We ran r2SCAN meta-GGA on a Zn atom (neighbours O at 1.95, 1.99 and 2.01 Å; H at 1.74 Å; nearest metal Zn at 2.89 Å; 1.74 Å from the defect) at an O vacancy holding one H (charge 0; as H on metal; the missing O was bonded to 1 Ga and 2 Zn; nearest metals Ga at 1.6 Å, Zn at 1.9 Å, Zn at 1.9 Å, Zn at 2.9 Å and Ga at 3.2 Å) in amorphous Ga-Zn-O with Ga:Zn = 1:5 (remark: not checked against measurements; a learned potential made the glass; it may ionize in a larger cell; the isotropic part lacks core polarization; this form is never the stable one in HSE06) and found that its isotropic ⁶⁷Zn hyperfine coupling constant is -19.1 MHz, its ⁶⁷Zn hyperfine tensor eigenvalue closest to zero is -14.0 MHz, its ⁶⁷Zn hyperfine principal value (intermediate in magnitude) is -20.2 MHz and its principal value of A(⁶⁷Zn) with the largest magnitude is -23.2 MHz.

When a Zn atom (neighbours O at 1.96, 2.07 and 2.09 Å; H at 1.82 Å; nearest metal Zn at 2.66 Å; 1.48 Å from the defect) at an O vacancy holding one H (charge 0; as H on metal; the missing O was bonded to 4 Zn; nearest metals Zn at 1.5 Å, Zn at 1.6 Å, Zn at 1.8 Å, Zn at 2.4 Å and Zn at 3.5 Å) in amorphous Ga-Zn-O with Ga:Zn = 1:2 is calculated with LAK on r2SCAN geometries (remark: not checked against measurements; a learned potential made the glass; the isotropic part lacks core polarization; this form is never the stable one in HSE06), the isotropic ⁶⁷Zn hyperfine coupling constant is 72.3 MHz, the ⁶⁷Zn hyperfine tensor eigenvalue closest to zero is 60.8 MHz, the ⁶⁷Zn hyperfine principal value (intermediate in magnitude) is 67.4 MHz and the principal value of A(⁶⁷Zn) with the largest magnitude is 88.6 MHz.

We ran HSE06 on r2SCAN geometries on the metal with the most spin at an O vacancy holding one H (charge 0; with one electron trapped on metals) in amorphous-phase InGaZnO4 (remark: not checked against measurements; a learned potential made the glass; the isotropic part lacks core polarization; such forms are almost never the stable ones; some sites may ionize in a larger cell; some sites have a separate and much higher structure than the next lower charge's) and found that its isotropic ⁶⁷Zn hyperfine coupling, mean over 4 sites where that is Zn is 311 MHz, its lowest isotropic hyperfine constant a_iso for ⁶⁷Zn of 4 sites where that is Zn is 129 MHz, its ⁶⁷Zn isotropic hyperfine interaction, maximum over 4 Zn sites is 389 MHz and its 1σ scatter of the ⁶⁷Zn Fermi contact term A_iso across 4 sites where that is Zn is 123 MHz.

When a Zn atom (neighbours O at 1.86, 1.87 and 1.97 Å; nearest metal Ga at 2.89 Å; 2.34 Å from the defect) at an O vacancy (charge +1; the missing O was bonded to 2 Ga and 1 Zn; nearest metals Ga at 1.9 Å, Zn at 2.3 Å, Ga at 2.4 Å, Zn at 3.1 Å and Ga at 3.5 Å) in amorphous In-Ga-Zn oxide (In:Ga:Zn = 1:1:2) is calculated with LAK on r2SCAN geometries (remark: not checked against measurements; a learned potential made the glass; the isotropic part lacks core polarization; this form is never the stable one in HSE06), the isotropic ⁶⁷Zn hyperfine coupling constant is 30.7 MHz, the ⁶⁷Zn hyperfine tensor eigenvalue closest to zero is 20.2 MHz, the ⁶⁷Zn hyperfine principal value (intermediate in magnitude) is 27.8 MHz and the principal value of A(⁶⁷Zn) with the largest magnitude is 44.2 MHz.